DFT results

Calculations on C2 O6 Sr1 Zn1 (space group P-4n2) with r²SCAN yield an ε(0) of 6.1.